DFT results

PBE+SOC run on wurtzite Si0.5Ge0.5 finished: E_f = 0.05 eV atom⁻¹
optB88-vdW run on V6CuNi in Pm-3, #200 finished: softest optical mode frequency at q = 0 (negative if unstable) = 147.7 1/cm